DFT results

Q: What does r²SCAN+rVV10 give for AuSe3Ti (space group C2/m) (NM calculation)?
A: The computed band gap is 0.57 eV.

Q: What does DFT-HSE06 give for BeFNO3 (space group I212121)?
A: The computed band gap is 5.43 eV.

Task: estimate the DFT-r2SCAN result for Mg2Sc2Te5 (space group P-1).
Answer: computed band gap 0.96 eV

Q: What does r²SCAN+U give for CrIn2O5 (space group Pnma)?
A: The computed band gap is 0.25 eV.